Computed values

r2SCAN gives TiAs2 in Pnma, #62 a mean interband ε″ (800–2500 nm) of 30. r2SCAN gives Mg5Ga6 in Cmmm, #65 a mean interband ε″ (800–2500 nm) of 24. r2SCAN predicts that BaMgGa2 in P2_1/m, #11 has a mean interband ε″ (800–2500 nm) of 22. r2SCAN predicts that Pd8AuTe2 in C2/m has a mean interband ε″ (800–2500 nm) of 45. r2SCAN+rVV10 predicts that Y6SiTe3S2 in C2/m has a mean interband ε″ (800–2500 nm) of 11. r2SCAN gives Ba2PdZn3Ge4 in P-4m2 a mean interband ε″ (800–2500 nm) of 35. r2SCAN gives Hf4ZrN6 in Cmcm, #63 a mean interband ε″ (800–2500 nm) of 16. r2SCAN gives CuAg6 in C2/m a mean interband ε″ (800–2500 nm) of 4.1.